DFT results

In3GaPAs2Sb in Pm by GGA-PBE (remark: doubtful: it includes the strain energy of another functional's geometry) → mixing enthalpy with respect to Pmm2 In$_{4}$PAs$_{2}$Sb and Pmm2 Ga$_{4}$PAs$_{2}$Sb 8.981 meV atom⁻¹